crystal, symmetry, case, theory, result
Ga2Ti2O7, P2_1/c, "(010) surface plane, slab thickness = 9.8 Å", HSE06, calculated energy gap 4.37 eV
Mg2FeCo3, R-3m, "neutral Fe vacancy, 24-atom cell", PBEsol+SOC, density of states within about 0.4 eV of the Fermi energy 1.077 states/eV per atom; total spin moment m_s of the cell 23.46 Bohr magnetons; maximum local spin moment 2.446 Bohr magnetons; highest atom-resolved orbital moment m_L in absolute value 0.090 Bohr magnetons
Ge3Si, Cmcm, "Pb(Ge) defect (next to 4 Ge), 1/24 substitution", HSE06, calculated widest band gap in the vicinity of the Fermi level 0.655 eV; calculated occupied-unoccupied gap 0.655 eV
In2AlGa2As4Sb, Cm, -, HSE06, average volume per atom 26.2 Å³/atom